DFT-HSE06 gives interstitial O near the interface of amorphous HfO2 on amorphous In3GaZn2O8 (5.4 Å into the amorphous In3GaZn2O8 from interface 2, bonded to 2 O at charge +2, bonded to 2 In + 1 Zn at charge -2) (remark: one site in one model; a metastable level; the glass itself may hold the carrier; includes a wider rearrangement of the stack; the defect moves or rebonds away from this site; not converged with the cell's size; its depth differs with its charge; this method missed its lab check) a vertical level above valence band of amorphous In3GaZn2O8 (charge -1 to -2) of 1.93 eV, a relaxation energy after the vertical transition (charge -1 to -2) of 1.00 eV, a vertical level above valence band of amorphous In3GaZn2O8 (charge -2 to -1) of 0.18 eV, a relaxation energy after the vertical transition (charge -2 to -1) of 0.75 eV and a mass-weighted displacement ΔQ between the charge states (-1/-2) of 3.2 amu^½ Å.